According to r²SCAN-D4//ωB97X-D3(BJ), the gas-phase dissociative electron attachment e⁻ + Ir(dmae) → Ir + dmae⁻ (dmae: 2-dimethylaminoethoxo) (remark: not checked against measurements) has an E_th (thermochemical, 0 K) of 1.74 eV. At the CCSD(T)//ωB97X-D3(BJ) level, the electron-induced breakup of a free C3F6 molecule into structurally rearranged CF3CCF2⁺, a neutral fluorine atom and 2 outgoing electrons (parent molecule: hexafluoropropene) shows an E_th (thermochemical, 0 K) of 12.96 eV. According to PBE0-D3(BJ)//ωB97X-D3(BJ), the gas-phase dissociative ionization e⁻ + InCl3(CO) → InCl2(CO)⁺ + Cl + 2 e⁻ (remark: not checked against measurements) has an E_th (thermochemical, 0 K) of 11.38 eV. According to r²SCAN-D4//ωB97X-D3(BJ), the gas-phase dissociative ionization e⁻ + In(allyl)Me → In(allyl)⁺ + CH3 + 2 e⁻ (remark: not checked against measurements) has an E_th (thermochemical, 0 K) of 7.60 eV. According to ωB97M-V//ωB97X-D3(BJ), the gas-phase dissociative electron attachment e⁻ + ZnMe(OtBu) → ZnMe + OtBu⁻ (remark: not checked against measurements) has an E_th (thermochemical, 0 K) of 2.05 eV. At the B2GP-PLYP-D3(BJ)//ωB97X-D3(BJ) level, F⁺ fragment ion production via e⁻ + C2F2 → C2F + F⁺ + 2e⁻ in the gas phase (parent molecule: difluoroacetylene) (remark: this method's mean absolute error is over its lab check's limit) shows an E_th (thermochemical, 0 K) of 22.76 eV. According to B2GP-PLYP-D3(BJ)//ωB97X-D3(BJ), the gas-phase dissociative ionization e⁻ + AlH(NMe3) → AlH + NMe3⁺ + 2 e⁻ (remark: not checked against measurements) has an E_th (thermochemical, 0 K) of 8.43 eV. At the PBE0-D3(BJ)//ωB97X-D3(BJ) level, the gas-phase dissociative ionization e⁻ + TiCpMe3 → TiCpMe2⁺ + CH3 + 2 e⁻ (remark: not checked against measurements) shows an E_th (thermochemical, 0 K) of 8.91 eV. At the CCSD(T)//ωB97X-D3(BJ) level, the gas-phase dissociative ionization e⁻ + SiEt(NMe2) → SiEt + NMe2⁺ + 2 e⁻ (remark: not checked against measurements; a ground state's spin is unsure; the ion is taken intact, though it has a lower isomer) shows an E_th (thermochemical, 0 K) of 13.00 eV. At the CCSD(T)//ωB97X-D3(BJ) level, the gas-phase dissociative electron attachment e⁻ + nPrSH → CH2CH2SH + CH3⁻ (parent molecule: 1-propanethiol) (remark: not checked against measurements) shows an E_th (thermochemical, 0 K) of 3.68 eV. At the PBE0-D3(BJ)//ωB97X-D3(BJ) level, the gas-phase dissociative electron attachment e⁻ + CoFCl → CoCl⁻ + F (remark: not checked against measurements) shows an E_th (thermochemical, 0 K) of 3.56 eV. At the B2GP-PLYP-D3(BJ)//ωB97X-D3(BJ) level, the gas-phase dissociative ionization e⁻ + RhCp(PF3) → RhCp⁺ + PF3 + 2 e⁻ (remark: not checked against measurements; a ground state's spin is unsure) shows an E_th (thermochemical, 0 K) of 8.72 eV. According to CCSD(T)//ωB97X-D3(BJ), the gas-phase dissociative electron attachment e⁻ + InMeF2 → InF2⁻ + CH3 (remark: not checked against measurements) has an E_th (thermochemical, 0 K) of -0.47 eV. At the ωB97M-V//ωB97X-D3(BJ) level, the reaction Zr(OH)4(g) + e⁻ → Zr(OH)3(g) + OH⁻(g) (remark: not checked against measurements) shows an E_th (thermochemical, 0 K) of 3.68 eV. According to B2GP-PLYP-D3(BJ)//ωB97X-D3(BJ), the F⁻ + CrOF2⁺ ion-pair channel of gas-phase CrOF3 under electron impact (remark: not checked against measurements; the double hybrid and the other functionals disagree; spin-contaminated) has an E_th (thermochemical, 0 K) of 9.88 eV. According to B2GP-PLYP-D3(BJ)//ωB97X-D3(BJ), the gas-phase dissociative ionization e⁻ + AlH2(nPr) → AlH2⁺ + nPr + 2 e⁻ (remark: not checked against measurements) has an E_th (thermochemical, 0 K) of 10.27 eV. At the ωB97M-V//ωB97X-D3(BJ) level, the gas-phase ion-pair formation e⁻ + MoOF2 → MoF2⁺ + O⁻ + e⁻ (remark: not checked against measurements; unsure, as CCSD(T) disagrees) shows an E_th (thermochemical, 0 K) of 13.84 eV. According to B2GP-PLYP-D3(BJ)//ωB97X-D3(BJ), gas-phase SiH3⁺ formation via e⁻ + SiH3OO → O2 + SiH3⁺ + 2e⁻ (parent molecule: silylperoxyl radical) (remark: not checked against measurements) has an E_th (thermochemical, 0 K) of 9.99 eV. According to B2GP-PLYP-D3(BJ)//ωB97X-D3(BJ), the gas-phase DI process e⁻ + WCl4(OH) → 2e⁻ + WCl4⁺ + OH (remark: not checked against measurements) has an E_th (thermochemical, 0 K) of 11.58 eV. According to PBE0-D3(BJ)//ωB97X-D3(BJ), the gas-phase dissociative electron attachment e⁻ + Ta(NEt)I3 → Ta(NEt)I2⁻ + I (remark: not checked against measurements; a ground state's spin is unsure) has an E_th (thermochemical, 0 K) of 1.96 eV. At the r²SCAN-D4//ωB97X-D3(BJ) level, the gas-phase dissociative electron attachment e⁻ + Rh(MeCp)(C2H4)2 → Rh(MeCp)(C2H4)⁻ + C2H4 (remark: not checked against measurements) shows an E_th (thermochemical, 0 K) of 0.82 eV. According to r²SCAN-D4//ωB97X-D3(BJ), the gas-phase ion-pair formation e⁻ + GeEt → Ge⁻ + C2H5⁺ + e⁻ (remark: not checked against measurements) has an E_th (thermochemical, 0 K) of 9.15 eV. At the B2GP-PLYP-D3(BJ)//ωB97X-D3(BJ) level, the C⁻ + CF⁺ ion-pair channel of gas-phase C2F under electron impact (parent molecule: fluoroethynyl radical) (remark: not checked against measurements) shows an E_th (thermochemical, 0 K) of 13.18 eV. At the PBE0-D3(BJ)//ωB97X-D3(BJ) level, the gas-phase dissociative electron attachment e⁻ + Co(acac)2 → Co(acac)⁻ + acac (acac: acetylacetonato) (remark: not checked against measurements) shows an E_th (thermochemical, 0 K) of 4.14 eV. At the r²SCAN-D4//ωB97X-D3(BJ) level, F⁺ fragment ion production via e⁻ + Si(SiH3)F3 → Si(SiH3)F2 + F⁺ + 2e⁻ in the gas phase (remark: not checked against measurements) shows an E_th (thermochemical, 0 K) of 24.21 eV. According to B2GP-PLYP-D3(BJ)//ωB97X-D3(BJ), the gas-phase dissociative electron attachment e⁻ + PtMe3 → PtMe2 + CH3⁻ (remark: not checked against measurements) has an E_th (thermochemical, 0 K) of 1.25 eV. According to r²SCAN-D4//ωB97X-D3(BJ), the gas-phase dissociative ionization e⁻ + i-C3F7 → CF3CF + CF3⁺ + 2 e⁻ (parent molecule: heptafluoroisopropyl radical) (remark: not checked against measurements) has an E_th (thermochemical, 0 K) of 13.03 eV. According to ωB97M-V//ωB97X-D3(BJ), HfF4⁻ formation from gaseous HfF4(C2H4) by electron-induced dipolar dissociation with loss of C2H4⁺ (remark: not checked against measurements) has an E_th (thermochemical, 0 K) of 10.22 eV. At the r²SCAN-D4//ωB97X-D3(BJ) level, the gas-phase dissociative electron attachment e⁻ + SiCl(OMe)2 → Si(OMe)2 + Cl⁻ (remark: not checked against measurements) shows an E_th (thermochemical, 0 K) of -0.53 eV. According to PBE0-D3(BJ)//ωB97X-D3(BJ), the reaction CuCl(CO)(g) + e⁻ → CuCl⁻(g) + CO(g) (remark: not checked against measurements) has an E_th (thermochemical, 0 K) of 0.43 eV. According to CCSD(T)//ωB97X-D3(BJ), the gas-phase ion-pair formation e⁻ + GaBrI → GaBr⁺ + I⁻ + e⁻ (remark: not checked against measurements) has an E_th (thermochemical, 0 K) of 7.54 eV. At the ωB97M-V//ωB97X-D3(BJ) level, the gas-phase dissociative electron attachment e⁻ + SnMe2(NMe2) → SnMe2⁻ + NMe2 (remark: not checked against measurements) shows an E_th (thermochemical, 0 K) of 0.83 eV.